Computed values

Calculations on gaseous PH2(NMe2) with PBE0-D3(BJ) yield a permanent electric dipole moment of 1.39 D, a highest occupied molecular orbital (HOMO) energy of -6.60 eV, a calculated E$_{LUMO}$ − E$_{HOMO}$ of 6.32 eV, a zero-point vibrational energy of 263.2 kJ mol⁻¹, an absolute entropy at 298 K (standard state) of 321 J/(mol K) and an ω of the strongest IR band (harmonic) of 2973 1/cm.